1. La2Fe14B [P42/mnm]: DFT (r2SCAN) D_calc 7.43 g/cc, E_compound − E_competing phases 39 meV per atom, E_coh 4.67 eV atom⁻¹, electronic DOS g(E_F) 0.45 per eV per atom; vs observed: density 7.4 g/cm³
2. LiNiGe [P63/mmc]: DFT (r2SCAN) D_calc 6.14 g/cc, E_compound − E_competing phases 34 meV per atom, E_coh 3.70 eV atom⁻¹, electronic DOS g(E_F) 0.36 per eV per atom
3. Li2PbCd13Se16 [I-42m]: r2SCAN+rVV10 D_calc 5.46 g/cc, E_compound − E_competing phases 43 meV per atom, E_coh 2.81 eV atom⁻¹
4. Hf7TeO16 [C2]: DFT (r2SCAN) D_calc 9.16 g/cc, E_compound − E_competing phases 49 meV per atom, E_coh 7.26 eV atom⁻¹
5. BaHgSe2 [Cmc21]: DFT (r2SCAN) D_calc 6.30 g/cc, E_compound − E_competing phases 13 meV per atom, E_coh 3.24 eV atom⁻¹
6. (NO2)8Cu(PF6)7F6 [Cmmm]: HSE06+D3 D_calc 2.59 g/cc, E_compound − E_competing phases 38 meV per atom
7. CuMoO3 [P-1]: r2SCAN+U D_calc 6.02 g/cc, E_compound − E_competing phases 83 meV per atom
8. LiMg2Cu3 [P63/mmc]: DFT (r2SCAN) D_calc 4.73 g/cc, E_compound − E_competing phases 0 meV per atom, E_coh 2.88 eV atom⁻¹, electronic DOS g(E_F) 0.29 per eV per atom
9. KV4S8 [R3m]: DFT (r2SCAN) D_calc 2.69 g/cc, E_compound − E_competing phases 15 meV per atom, E_coh 4.49 eV atom⁻¹, electronic DOS g(E_F) 0.27 per eV per atom
10. Ni9MnO10 [C2/m]: r2SCAN+U D_calc 6.63 g/cc, E_compound − E_competing phases 5 meV per atom
11. Rb2Ni9In8Ga3 [R-3m]: r2SCAN+rVV10 D_calc 7.02 g/cc, E_compound − E_competing phases 71 meV per atom, E_coh 3.68 eV atom⁻¹, electronic DOS g(E_F) 0.33 per eV per atom
12. HfMnCo4 [F-43m]: DFT (r2SCAN) D_calc 10.12 g/cc, E_compound − E_competing phases -24 meV per atom, E_coh 5.01 eV atom⁻¹, electronic DOS g(E_F) 1.07 per eV per atom
13. GdBi17Te17Se18S [P1]: r2SCAN+rVV10 D_calc 7.17 g/cc, E_compound − E_competing phases 67 meV per atom, E_coh 2.98 eV atom⁻¹
14. La2S3 [Pnma]: r2SCAN+rVV10 D_calc 4.98 g/cc, E_compound − E_competing phases -77 meV per atom, E_coh 6.08 eV atom⁻¹; vs observed: density 4.9 g/cm³ (α, pycnometry); La2S3 (phase not stated): cohesive energy 6.04 eV per atom (heats of formation)
15. LaRhGe [P4/nmm], spin polarization neglected: DFT (r2SCAN) D_calc 7.90 g/cc, E_coh 5.35 eV atom⁻¹, electronic DOS g(E_F) 0.518 per eV per atom
16. Cs8TlPb8Br23 [Cm]: r2SCAN+rVV10 D_calc 4.98 g/cc, E_compound − E_competing phases 70 meV per atom, E_coh 3.07 eV atom⁻¹
17. MgCr3N4 [P21/m]: DFT (r2SCAN) D_calc 5.46 g/cc, E_compound − E_competing phases 13 meV per atom, E_coh 4.77 eV atom⁻¹, electronic DOS g(E_F) 0.33 per eV per atom
18. Hf2ZrC2N [P4/nmm]: DFT (PBEsol) D_calc 11.12 g/cc, E_compound − E_competing phases 12 meV per atom, electronic DOS g(E_F) 0.21 per eV per atom
19. HfCdB [R-3m]: DFT (r2SCAN) D_calc 10.64 g/cc, E_compound − E_competing phases -11 meV per atom, E_coh 5.14 eV atom⁻¹, electronic DOS g(E_F) 0.30 per eV per atom
20. Li2Mg22N7F25 [P4/mmm]: DFT (r2SCAN) D_calc 3.15 g/cc, E_compound − E_competing phases 38 meV per atom, E_coh 4.58 eV atom⁻¹
21. MnP-type MoAs [Pnma]: r2SCAN+rVV10 D_calc 8.80 g/cc, E_compound − E_competing phases 36 meV per atom, E_coh 4.82 eV atom⁻¹, electronic DOS g(E_F) 0.50 per eV per atom
22. K2BaO2 [P-3m1]: DFT (r2SCAN) D_calc 3.87 g/cc, E_compound − E_competing phases 40 meV per atom, E_coh 3.65 eV atom⁻¹
23. Rb5Mn2O8(O2)2 [P21/m]: DFT (r2SCAN) D_calc 3.07 g/cc, E_compound − E_competing phases 42 meV per atom, E_coh 3.78 eV atom⁻¹
24. TaVCo [Amm2]: DFT (r2SCAN) D_calc 11.68 g/cc, E_compound − E_competing phases 29 meV per atom, E_coh 5.95 eV atom⁻¹, electronic DOS g(E_F) 0.87 per eV per atom
25. K2ZnS2 [Ibam]: DFT (r2SCAN) D_calc 2.64 g/cc, E_compound − E_competing phases -48 meV per atom, E_coh 3.09 eV atom⁻¹
26. PdPtZnPb [Cmcm]: DFT (r2SCAN) D_calc 13.51 g/cc, E_compound − E_competing phases 66 meV per atom, E_coh 3.92 eV atom⁻¹, electronic DOS g(E_F) 0.33 per eV per atom
27. Ba3Ti2O6Br [P4/nmm]: r2SCAN+rVV10 D_calc 5.83 g/cc, E_compound − E_competing phases 28 meV per atom, E_coh 6.15 eV atom⁻¹, electronic DOS g(E_F) 0.19 per eV per atom
28. Mo2Re3O2N8H5 [Cm]: r2SCAN+rVV10 D_calc 8.23 g/cc, E_compound − E_competing phases -17 meV per atom, E_coh 5.19 eV atom⁻¹
29. Zr3Tl2C2 [P63/mmc]: DFT (PBEsol) D_calc 9.34 g/cc, E_compound − E_competing phases 46 meV per atom, electronic DOS g(E_F) 0.37 per eV per atom
30. CeGdN2 [R-3m]: DFT (r2SCAN) D_calc 8.51 g/cc, E_compound − E_competing phases 4 meV per atom, E_coh 6.13 eV atom⁻¹, electronic DOS g(E_F) 0.49 per eV per atom
31. KLaTi3Bi3Sb2 [C2/m]: r2SCAN+rVV10 D_calc 7.36 g/cc, E_coh 3.97 eV atom⁻¹, electronic DOS g(E_F) 0.60 per eV per atom
32. Ra4Nb6O13 [P4]: DFT (r2SCAN) D_calc 7.37 g/cc, E_compound − E_competing phases 151 meV per atom, E_coh 6.21 eV atom⁻¹